Computed values

We ran r2SCAN on Ac2 Ba2 Ge1 S1 Se2 [Pmma, No. 51] and found that its mass per unit volume is 6.02 g cm⁻³, its energy relative to competing phases is 47 meV/atom, its cohesion energy is 4.86 eV/atom and its DOS at the Fermi level is 0.10 per eV per atom. We ran HSE06 on O4 Si1 Te1 Y2 [Pbcm, No. 57] and found that its calculated E_gap is 2.78 eV. We ran r²SCAN+rVV10 on B5 C6 N5 [Cm, No. 8] and found that its ΔHf is -0.85 eV/atom. We ran r²SCAN+rVV10 on Sn4Sb2Te [R-3m] and found that its bulk modulus B is 47 GPa. We ran r2SCAN on the (110) surface of half-Heusler MnIrSb [F-43m, No. 216] and found that its surface energy is 1.30 J m-2. When Ag1 Mg1 Na1 O4 Si1 [Pc, No. 7] is calculated with r²SCAN+rVV10, the bulk modulus B is 98 GPa. We ran r²SCAN+rVV10 on the (011) surface of lithium cadmium telluride (Li4CdTe3) [C2221, No. 20] and found that its surface energy is 0.41 J m-2. When the (100) surface of Cu1 F16 Rb1 Sc2 Zr2 [P-1, No. 2] is calculated with r2SCAN, the IP is 4.99 eV.